1. AsAuCa in P63/mmc, temperature: 300: r²SCAN undoped Seebeck coefficient at 300 K on which both scattering models agree 10 μV/K